DFT results

| Formula | Case | Theory | Remark | Final polar angle of the scattered F atom relative to the surface normal [°] | Angle between the incoming and outgoing velocity vectors of the reflected fluorine [°] |
|---|---|---|---|---|---|
| bare W(110) | one impact of a neutral 5 eV F atom, incident along the normal, aimed at a point 0.1 Å from the highest W atom, on a line that passes 0.10 Å from W at the top and 1.48 Å from W 2.1 Å below the top, slab at 0 K | r²SCAN molecular dynamics | not checked against measurements; one trajectory, not a mean | 9 | 171 |